YCu2Au4Al [R-3m]
functional: r2SCAN meta-GGA
C11: 194 GPa
C12: 98.2 GPa
C13: 96.1 GPa
C33: 110 GPa
C44: 22.3 GPa
C14: -20.1 GPa

Zn4Ba3Si2 [C2/m, #12]
functional: r2SCAN meta-GGA
C46: -2.7 GPa

CoFeS4 [P2/m]
functional: r2SCAN meta-GGA
C44: 83.2 GPa
C55: 108 GPa
C66: 84.3 GPa
C15: 5.7 GPa
C25: 7.6 GPa
C35: -16.3 GPa

Bi2TeO5 [P2_1/c, #14]
functional: r2SCAN meta-GGA
C11: 105 GPa
C12: 46.5 GPa
C13: 28.1 GPa
C22: 75.2 GPa
C23: 16.1 GPa
C33: 45.1 GPa